First-principles data

Calculations on Se substituting for Te in Sc2Pd8Te (P4/mmm) (1 in 4) with r2SCAN yield a lattice constant a of 4.028 Å, a lattice constant c of 11.24 Å, a mean distance from the doped site to its 8 nearest neighbours of 2.618 Å and a change in volume per atom of -0.844 %.
Calculations on YInI6 (C2) with HSE06+D3 yield a mean spacing of the layers of 7.181 Å.